First-principles data

Calculations on a neutral missing mercury atom (v_{Hg}) in Cd2HgO3 (space group No. 8) (30 atoms/cell) with DFT-HSE06 yield a theoretical energy of the lowest unoccupied state relative to the highest occupied state of 0.193 eV, a net spin magnetisation per cell of 2 μ_B and a largest local spin magnetic moment μ_spin of 0.708 μ_B. With r2SCAN+D3(BJ)-ATM, we obtain for an aluminum-for-boron substitution (Al_{B}) in a sheet of BSe (substitution level 1/32) a conduction band minimum below the vacuum level of 2.96 eV. With DFT-HSE06, we obtain for TiPtCu2 (space group P21/m) a formation energy per atom of -0.49 eV/atom. Calculations on a neutral missing tellurium atom (v_{Te}) (site 1 of 2) in Cd2Hg2SeTe3 (space group No. 25) (32-atom supercell, referenced to the pure elements) with r2SCAN+D3(BJ) yield a ΔEf of 1.89 eV.